Computed values

When Ba3 O5 Zr1 [C2, #5] is calculated with r2SCAN, the crystallographic density Dx is 5.95 g/cm3, the energy above the lowest-energy combination of other phases is 8 meV per atom and the atomization energy per atom is 6.12 eV atom⁻¹.

We ran r2SCAN on KBaNbMoO6 [P-43m] (remark: the magnetic order is undecided) and found that its maximum magnetic moment on an individual atom is 0.82 μB, its volume magnetization μ0M is 0.02 T and its abs((N_↑ − N_↓)/(N_↑ + N_↓)) at EF is 81 %.